Computed values

Calculations on triclinic K₂NaH₂IO₆·4H₂O (space group P-1) with diffusion Monte Carlo on cohesion (with LDA's fixed nodes, against r2SCAN) yield a DMC correction to the cohesive energy of -0.02 eV/atom.
Calculations on hexagonal Zr₂N₂Se (space group P6₃/mmc) with diffusion Monte Carlo on cohesion (with LDA's fixed nodes, against r2SCAN) yield a DMC correction to the cohesive energy of 0.11 eV/atom.
With diffusion Monte Carlo on cohesion (with LDA's fixed nodes, against r2SCAN), we obtain for orthorhombic KSCN a DMC correction to the cohesive energy of -0.03 eV/atom.
With diffusion Monte Carlo on cohesion (with LDA's fixed nodes, against r2SCAN), we obtain for monoclinic Rb₂B₂Se₇ (space group C2/c) a DMC correction to the cohesive energy of -0.01 eV/atom.
With diffusion Monte Carlo on cohesion (with LDA's fixed nodes, against r2SCAN), we obtain for Be2Si2AsP3 (space group C2) a DMC correction to the cohesive energy of -0.08 eV/atom.
With diffusion Monte Carlo on cohesion (with LDA's fixed nodes, against r2SCAN+rVV10), we obtain for orthorhombic TeF₆ (space group Pnma) a DMC correction to the cohesive energy of -0.33 eV/atom.
With diffusion Monte Carlo on cohesion (with LDA's fixed nodes, against r2SCAN), we obtain for SrAl2As2O7 (space group R32) a DMC correction to the cohesive energy of 0.00 eV/atom.
With diffusion Monte Carlo on cohesion (with LDA's fixed nodes, against r2SCAN), we obtain for SrAsF5 (space group Pbcm) a DMC correction to the cohesive energy of -0.03 eV/atom.